Simulation summary

rVV10 run on Cu2CrS4 [I-42m] (remark: without LO-TO splitting) finished: highest zone-center phonon frequency = 450 cm⁻¹
PBEsol run on Ni3Sn2Pb [R32] (remark: without LO-TO splitting) finished: highest zone-center phonon frequency = 256 cm⁻¹